Simulation summary

compound  symmetry  system  theory  remark  result
lithium chromium selenide (LiCrSe2)  R-3m  (11-20) surface plane, 7.3 Å thick  r2SCAN+rVV10  -  E_vac − E_CBM 4.68 eV
Fr2ZnF4  I4/mmm  Cl substituting for F (next to 1 Zn), 1 in 20  r2SCAN meta-GGA  -  lattice parameter a 4.371 Å; c-axis lattice parameter 15.26 Å; mean distance between the dopant and the closest atom 2.329 Å; change in average atomic volume 4.332 %
ordered Sr0.75Ca0.25S  Cmmm  -  DD-RSH-CAM  -  calculated widest DOS gap near the Fermi level E_F 4.210 eV; calculated gap between the highest occupied and lowest unoccupied levels 4.210 eV
YScPt2 intermetallic  P21/m  Co replacing Pt (Co_{Pt}) (10-fold site), site fraction 1/16  r2SCAN meta-GGA  -  lattice parameter a 5.715 Å; b-axis lattice constant 4.531 Å; c-axis lattice parameter 6.512 Å; average nearest-neighbor distance at the 10-coordinate dopant site 2.872 Å; change in average atomic volume -1.039 %
Mg2NiGa3 intermetallic  -  (010)-cut slab, roughly 8 angstroms thick, using the ordered phase's crystallographic axes, outermost magnesium atoms replaced by cadmium  HSE06 hybrid DFT  doubtful  DOS within ~0.2 eV of E_F 0.309 states/eV per atom
rubidium vanadium bromide (RbVBr3)  P63/mmc  (10-10) surface plane, 12.7 Å thick  HSE06 hybrid DFT  -  calculated bandgap 3.34 eV
C4SiTi2W  P3m1  -  DFT (PBEsol)  -  E_f 0.06 eV per atom
rubidium uranium gold selenide (RbUAuSe3)  Cmcm  (110) surface plane, 4.0 Å thick  DFT (PBEsol)  -  mean distance to the closest neighbouring atom 2.637 Å; distance between the top and bottom atomic planes of the slab 2.677 Å; shortest interatomic distance 2.451 Å
Cs4IrO2S2  P-1  -  r2SCAN meta-GGA  -  E_f -1.15 eV per atom
zirconium niobium germanide (Zr3Nb2Ge3)  P63/mcm  neutral Nb vacancy defect (v_{Nb}), pure-element reservoirs, 32-atom supercell  optB88-vdW  doubtful: it includes the strain energy of another functional's geometry  defect formation enthalpy ΔH_f 1.66 eV
zirconium titanium nitride (ZrTi2N3)  P-3m1  Bi replacing Zr (Bi_{Zr}), site fraction 1/8  r2SCAN meta-GGA  -  energy of substitution 8.33 eV
hafnium sulfide (Hf2S)  P63/mmc  Cu replacing Hf (Cu_{Hf}), site fraction 1/16  r2SCAN meta-GGA  -  DOS within ~0.4 eV of E_F 0.339 states/eV per atom
magnesium cobalt chromium sulfide (MgCoCrS4)  Imma  Bi replacing S (Bi_{S}) (next to 2 Co, 1 Cr and 1 Mg), site fraction 1/16  WC  -  net magnetic moment of the simulation cell (spin only) 13 μ_B; highest spin magnetic moment among all atomic sites 2.980 μ_B
ordered Zr1.5Ti0.5CuAu3  I4mm  -  DFT (PBEsol)  -  total magnetic moment per atom 0.06 μB/atom
barium manganese tin oxide (Ba3MnSn2O9)  P-3m1  -  r2SCAN meta-GGA  -  highest spin magnetic moment among all atomic sites 2.663 μ_B
CHf3N5Zr3  Pmm2  neutral N vacancy defect (v_{N}) (site 5 of 5), 24-atom simulation cell  r2SCAN+rVV10  -  DOS within ~0.4 eV of E_F 0.279 states/eV per atom